* one CH4 molecule on free-standing monolayer h-BN with a four-atom hole (one N and its three neighbours) whose 6 rim atoms are replaced by O: RPBE-D3(0) on r2SCAN+rVV10 geometries (remark: r2SCAN+rVV10 missed its lab check on the few such cases measured; partly strain, at r2SCAN+rVV10's lattice constant) permeation TS energy (gas-phase reference) 1.97 eV, energy barrier Eb for crossing the membrane from the physisorption well 2.11 eV
* one CO molecule on free-standing nanoporous graphene (a C10 unit of two fused rings removed, 8 edge atoms each passivated by one H): r2SCAN+rVV10 (remark: r2SCAN+rVV10 missed its lab check on the few such cases measured) permeation TS energy (gas-phase reference) 0.205 eV, adsorption energy E_ads in the physisorbed state (negative when bound) -0.145 eV, energy barrier Eb for crossing the membrane from the physisorption well 0.35 eV